Computed values

Within PBEsol + Boltzmann transport with a constant mean free path, Au2TiAl in Fm-3m, #225 (structure optimized with r2SCAN) (remark: the same calculation in r2SCAN missed its lab check; the lattice has imaginary phonons at 295 K in one or more functionals) is found to have an apparent carrier concentration from the magnitude of the mean Hall coefficient at 295 K of 1.48 ×10²² cm⁻³ and a carrier Hall mobility normalised to a mean free path of 1 nm at 295 K of 3.42 cm²/Vs.
Within PBEsol + Boltzmann transport with a constant mean free path, PdBi in P21/c, #14 (geometry optimized at the r²SCAN level, axis convention a < c < b) (remark: the same calculation in r2SCAN missed its lab check) is found to have an apparent carrier concentration from the magnitude of the mean Hall coefficient at 295 K of 35.4 ×10²² cm⁻³ and a carrier Hall mobility normalised to a mean free path of 1 nm at 295 K of 0.120 cm²/Vs.
ZrRhGa in P-62m, #189 (structure optimized with r2SCAN) was studied in r2SCAN with spin–orbit coupling + Boltzmann transport with a constant mean free path (remark: the same calculation in r2SCAN missed its lab check; so anisotropic that a polycrystal's value can lie far from the mean), where its apparent carrier concentration from the magnitude of the mean Hall coefficient at 295 K equals 6.54 ×10²² cm⁻³ and its carrier Hall mobility normalised to a mean free path of 1 nm at 295 K equals 0.524 cm²/Vs.
Within r2SCAN + Boltzmann transport with a constant mean free path, ZrNiH in Cmcm (r2SCAN structure, axes a < c < b) (remark: this method missed its lab check; the bands' parts of the mean Hall coefficient nearly cancel, so unequal scattering could change even its sign; so anisotropic that a polycrystal's value can lie far from the mean) is found to have an apparent carrier concentration from the magnitude of the mean Hall coefficient at 295 K of 9.88 ×10²² cm⁻³ and a carrier Hall mobility normalised to a mean free path of 1 nm at 295 K of 0.595 cm²/Vs.
NaPt3O4 in Pm-3n, #223 (structure optimized with r2SCAN) was studied in HSE06 + Boltzmann transport with a constant mean free path (remark: the same calculation in r2SCAN missed its lab check), where its apparent carrier concentration from the magnitude of the mean Hall coefficient at 295 K equals 36.2 ×10²² cm⁻³ and its carrier Hall mobility normalised to a mean free path of 1 nm at 295 K equals 0.0749 cm²/Vs.
Within r2SCAN + Boltzmann transport with a constant mean free path, Ti2Rh in I4/mmm, #139 (structure optimized with r2SCAN) (remark: this method missed its lab check) is found to have an apparent carrier concentration from the magnitude of the mean Hall coefficient at 295 K of 8.03 ×10²² cm⁻³ and a carrier Hall mobility normalised to a mean free path of 1 nm at 295 K of 0.519 cm²/Vs.
Mg3FeAl9Si5 in P-62m, #189 (structure optimized with r2SCAN) was studied in PBEsol + Boltzmann transport with a constant mean free path (remark: the same calculation in r2SCAN missed its lab check), where its apparent carrier concentration from the magnitude of the mean Hall coefficient at 295 K equals 1.20 ×10²² cm⁻³ and its carrier Hall mobility normalised to a mean free path of 1 nm at 295 K equals 1.90 cm²/Vs.
Zr5AgIn3 in P63/mcm, #193 (structure optimized with r2SCAN) was studied in r2SCAN + Boltzmann transport with a constant mean free path (remark: this method missed its lab check; the bands' parts of the mean Hall coefficient nearly cancel, so unequal scattering could change even its sign; so anisotropic that a polycrystal's value can lie far from the mean), where its apparent carrier concentration from the magnitude of the mean Hall coefficient at 295 K equals 2.63 ×10²² cm⁻³ and its carrier Hall mobility normalised to a mean free path of 1 nm at 295 K equals 1.32 cm²/Vs.
Within r2SCAN with spin–orbit coupling + Boltzmann transport with a constant mean free path, high-temperature LaIr2Si2 (structure optimized with r2SCAN) (remark: the same calculation in r2SCAN missed its lab check; so anisotropic that a polycrystal's value can lie far from the mean) is found to have an apparent carrier concentration from the magnitude of the mean Hall coefficient at 295 K of 4.07 ×10²² cm⁻³ and a carrier Hall mobility normalised to a mean free path of 1 nm at 295 K of 0.933 cm²/Vs.
Within r2SCAN with spin–orbit coupling + Boltzmann transport with a constant mean free path, BaPdAs in P-6m2 (r2SCAN structure) (remark: the same calculation in r2SCAN missed its lab check; without dispersion, so weakly bound layers or chains may lie too far apart; so anisotropic that a polycrystal's value can lie far from the mean) is found to have an apparent carrier concentration from the magnitude of the mean Hall coefficient at 295 K of 0.860 ×10²² cm⁻³ and a carrier Hall mobility normalised to a mean free path of 1 nm at 295 K of 3.98 cm²/Vs.
L12 Al3Lu in Pm-3m, #221 (structure optimized with r2SCAN) was studied in r2SCAN + Boltzmann transport with a constant mean free path (remark: this method missed its lab check), where its apparent carrier concentration from the magnitude of the mean Hall coefficient at 295 K equals 7.06 ×10²² cm⁻³ and its carrier Hall mobility normalised to a mean free path of 1 nm at 295 K equals 0.667 cm²/Vs.
Y5S7 in C2/m, #12 (crystal structure from r²SCAN, cell edges b, c, a in order of increasing length) was studied in PBEsol + Boltzmann transport with a constant mean free path (remark: the same calculation in r2SCAN missed its lab check; so anisotropic that a polycrystal's value can lie far from the mean), where its apparent carrier concentration from the magnitude of the mean Hall coefficient at 295 K equals 1.57 ×10²² cm⁻³ and its carrier Hall mobility normalised to a mean free path of 1 nm at 295 K equals 0.624 cm²/Vs.
Within LAK + Boltzmann transport with a constant mean free path, MoAl12 in Im-3 (r2SCAN structure) (remark: the same calculation in r2SCAN missed its lab check) is found to have an apparent carrier concentration from the magnitude of the mean Hall coefficient at 295 K of 1.26 ×10²² cm⁻³ and a carrier Hall mobility normalised to a mean free path of 1 nm at 295 K of 2.25 cm²/Vs.
Within r2SCAN + Boltzmann transport with a constant mean free path, TaRhTe4 in Pmn21 (r2SCAN structure, axes a < b < c) (remark: this method missed its lab check; without dispersion, so weakly bound layers or chains may lie too far apart; its Fermi surface is small, so slight doping could change this greatly; the bands' parts of the mean Hall coefficient nearly cancel, so unequal scattering could change even its sign; so anisotropic that a polycrystal's value can lie far from the mean) is found to have an apparent carrier concentration from the magnitude of the mean Hall coefficient at 295 K of 0.0654 ×10²² cm⁻³ and a carrier Hall mobility normalised to a mean free path of 1 nm at 295 K of 4.97 cm²/Vs.
Within r2SCAN with spin–orbit coupling + Boltzmann transport with a constant mean free path, Ba3Rh4Ge16 in I4/mmm (r2SCAN structure) (remark: the same calculation in r2SCAN missed its lab check) is found to have an apparent carrier concentration from the magnitude of the mean Hall coefficient at 295 K of 4.91 ×10²² cm⁻³ and a carrier Hall mobility normalised to a mean free path of 1 nm at 295 K of 0.542 cm²/Vs.
Sc3OsC4 in C2/m, #12 (crystal structure from r²SCAN, cell edges b, c, a in order of increasing length) was studied in r2SCAN + Boltzmann transport with a constant mean free path (remark: this method missed its lab check; may not be converged; the bands' parts of the mean Hall coefficient nearly cancel, so unequal scattering could change even its sign; so anisotropic that a polycrystal's value can lie far from the mean), where its apparent carrier concentration from the magnitude of the mean Hall coefficient at 295 K equals 7.27 ×10²² cm⁻³ and its carrier Hall mobility normalised to a mean free path of 1 nm at 295 K equals 0.334 cm²/Vs.